DFT results

| Crystal | Space group | System | Functional | Result |
|---|---|---|---|---|
| CaY$_{14}$HfON$_{15}$ | P4/mmm | - | r²SCAN+D4 | surface energy γ of the lowest-energy face in its most stable termination 0.86 J m-2; work function ϕ of the energetically favoured termination of the easiest-to-form crystal face 1.20 eV |
| Sr$_4$CoNi$_3$B$_4$N$_4$ | P$\bar{4}$2m | - | r2SCAN meta-GGA | surface energy γ of the lowest-energy face in its most stable termination 0.48 J m-2 |
| CsMg$_2$Rh$_8$Ge$_2$As$_3$ | P4/mmm | - | r2SCAN meta-GGA | surface energy γ of the lowest-energy face in its most stable termination 0.32 J m-2; work function ϕ of the energetically favoured termination of the easiest-to-form crystal face 1.16 eV |
| K2Sc9Te12 | P-31m | - | r²SCAN+rVV10 | surface energy γ of the lowest-energy face in its most stable termination 0.34 J m-2 |
| Y$_2$IrGe | P2$_1$/m | - | r2SCAN meta-GGA | surface energy γ of the lowest-energy face in its most stable termination 0.95 J m-2; work function ϕ of the energetically favoured termination of the easiest-to-form crystal face 3.09 eV; proportion of iridium on the lowest-energy crystal face as viewed from above 13 % |
| Al8Si | I4/mmm | - | r2SCAN meta-GGA | surface energy γ of the lowest-energy face in its most stable termination 0.89 J m-2; work function ϕ of the energetically favoured termination of the easiest-to-form crystal face 4.15 eV |
| Ca3Mg2RuO3 | P4/mmm | - | r²SCAN+rVV10 | surface energy γ of the lowest-energy face in its most stable termination 0.91 J m-2; work function ϕ of the energetically favoured termination of the easiest-to-form crystal face 1.24 eV |
| Th$_{35}$N$_{36}$ | P4/mmm | - | r2SCAN meta-GGA | surface energy γ of the lowest-energy face in its most stable termination 1.11 J m-2; work function ϕ of the energetically favoured termination of the easiest-to-form crystal face 2.32 eV |
| Hf9N10H2 | P-1 | - | r2SCAN meta-GGA | surface energy γ of the lowest-energy face in its most stable termination 0.74 J m-2 |
| YPd5Te | P4/mmm | - | r2SCAN meta-GGA | surface energy γ of the lowest-energy face in its most stable termination 0.20 J m-2; work function ϕ of the energetically favoured termination of the easiest-to-form crystal face 4.63 eV |
| Ca5ScS6 | P-3m1 | - | r2SCAN meta-GGA | surface energy γ of the lowest-energy face in its most stable termination 0.51 J m-2; work function ϕ of the energetically favoured termination of the easiest-to-form crystal face 2.21 eV |
| TcBe4Si | F-43m | element: Si | r2SCAN meta-GGA | surface energy γ of the lowest-energy face in its most stable termination 1.51 J m-2; work function ϕ of the energetically favoured termination of the easiest-to-form crystal face 4.71 eV; proportion of silicon on the lowest-energy crystal face as viewed from above 47 % |
| Sr$_8$O$_7$ | Cmme | - | r²SCAN+rVV10 | surface energy γ of the lowest-energy face in its most stable termination 0.31 J m-2; work function ϕ of the energetically favoured termination of the easiest-to-form crystal face 2.01 eV |
| BaHf$_{12}$S$_8$ | P2$_1$/m | - | r2SCAN meta-GGA | surface energy γ of the lowest-energy face in its most stable termination 0.72 J m-2 |
| BaLa$_3$SbTe$_3$ | P6$_3$mc | - | r²SCAN+rVV10 | surface energy γ of the lowest-energy face in its most stable termination 0.77 J m-2 |
| BaTa$_{26}$W$_{20}$As$_4$ | P4/mmm | - | r²SCAN+rVV10 | surface energy γ of the lowest-energy face in its most stable termination 0.84 J m-2 |